Simulation summary

According to r2SCAN, Co7Al (Fm-3m) has a mean atomic volume of 11 Å³/atom.